Calculated properties

1. Cd4S3Te in Cm: vdW-DF3-opt1 (remark: doubtful: it includes the strain energy of another functional's geometry) formation energy -0.58 eV/atom
2. 2H-tantalum diselenide in P6_3/mmc, Ca on the Ta site (Ca_{Ta}), 1 of 8 replaced: r2SCAN+D3(BJ) substitution energy 0.59 eV
3. MgSc2MnO6 in R-3, Ca substituting for Mg, 1 in 4: DFT (r2SCAN) lattice constant a 5.328 Å, lattice constant c 13.28 Å, mean distance from the doped site to its 6 nearest neighbours 2.224 Å, change in volume per atom 3.388 %
4. Heusler Co2FeSi, Sb on the Si site (Sb_{Si}), 1 of 8 replaced: DFT-PBEsol density of states within about 0.4 eV of the Fermi level 1.082 states/eV per atom, net spin moment of the cell 42.59 μB, largest spin moment on one atom 2.712 μB
5. YbHg in Pm-3m, (110) surface plane, 13.0 Å thick layer: DFT-PBEsol work function 3.36 eV
6. Ru5CuAl6 in Immm, neutral interstitial N atom (N_{i}), supercell size: 24 atoms: DFT-PBEsol density of states within about 0.4 eV of the Fermi level 0.403 states/eV per atom
7. Y2ScGa9 in P4/mmm: PBEsol+SOC density of states within about 0.4 eV of the Fermi level 0.374 states/eV per atom
8. ThIrSi3 in I4mm: DFT-PBEsol volume 17.4 Å³/atom
9. AlIn4GaSe6 in Cm: HSE06+D3 density 5.016 g/cm³, mean distance to the nearest neighbour 2.543 Å, lattice constant a 20.48 Å, lattice constant b 3.929 Å, lattice constant c 8.795 Å, β of the conventional cell 105.6 °
10. rock-salt calcium oxide, Si on the O site (Si_{O}), 1 of 16 replaced: DD-PBE0 theoretical gap between filled and empty levels 0.000 eV, net spin moment of the cell 2 μB, largest spin moment on one atom 0.539 μB
11. Y2Cu2Ga in Immm, (100) surface, 4.1 Å film: DFT-PBEsol density of states within about 0.2 eV of the Fermi level 0.818 states/eV per atom
12. CrFe4Rh in F-43m, neutral Fe on the Rh site (Fe_{Rh}), 24-atom cell, μ_i = μ_i(pure element): MACE-MPA-0 (machine-learned potential) formation energy 0.53 eV